Calculated properties

Boltzmann transport at a constant relaxation time (r2SCAN's bands fitted to HSE06's, with spin-orbit coupling) gives Ga2GeSe (I-42d, No. 122) (temperature: 600, bands: hse06, doping: 20) a Seebeck coefficient at 600 K and a hole concentration of 10²⁰ cm⁻³ in the constant relaxation time approximation of 250 μV/K, a conductivity effective mass at a hole concentration of 10²⁰ cm⁻³ and 600 K of 0.62 m_0, a p-type N_v*K* at 600 K and a carrier density of 10²⁰ cm⁻³ of 4.1, a p-type PF_max (600 K, τ = 10 fs) of 44.6 μW/(cm K²), a doping-optimized p-type power factor along the most favorable axis at 600 K for a 10 fs scattering time of 45.0 μW/(cm K²) and a peak σS² along the most favourable axis relative to σS² along the least favourable axis at equal p-type doping (600 K) of 1.0.
Boltzmann transport at a constant relaxation time (r2SCAN's bands fitted to HSE06's, with spin-orbit coupling) predicts that Ag2ZnGeTe4 (I-4, No. 82) (temperature: 600, bands: hse06, doping: 20) has a Seebeck coefficient at 600 K and a hole concentration of 10²⁰ cm⁻³ in the constant relaxation time approximation of 164 μV/K, a conductivity effective mass at a hole concentration of 10²⁰ cm⁻³ and 600 K of 0.51 m_0, a p-type N_v*K* at 600 K and a carrier density of 10²⁰ cm⁻³ of 1.8, a p-type PF_max (600 K, τ = 10 fs) of 16.3 μW/(cm K²), a doping-optimized p-type power factor along the most favorable axis at 600 K for a 10 fs scattering time of 16.7 μW/(cm K²) and a peak σS² along the most favourable axis relative to σS² along the least favourable axis at equal p-type doping (600 K) of 1.1.
Boltzmann transport at a constant relaxation time (r2SCAN's bands fitted to HSE06's, with spin-orbit coupling) predicts that kochkarite (PbBi4Te7) (P-3m1, No. 164) (temperature: 600, bands: hse06, doping: 20) has a Seebeck coefficient at 600 K and a hole concentration of 10²⁰ cm⁻³ in the constant relaxation time approximation of 151 μV/K, a conductivity effective mass at a hole concentration of 10²⁰ cm⁻³ and 600 K of 0.19 m_0, a p-type N_v*K* at 600 K and a carrier density of 10²⁰ cm⁻³ of 6.8, a p-type PF_max (600 K, τ = 10 fs) of 34.8 μW/(cm K²), a doping-optimized p-type power factor along the most favorable axis at 600 K for a 10 fs scattering time of 43.1 μW/(cm K²) and a peak σS² along the most favourable axis relative to σS² along the least favourable axis at equal p-type doping (600 K) of 2.4.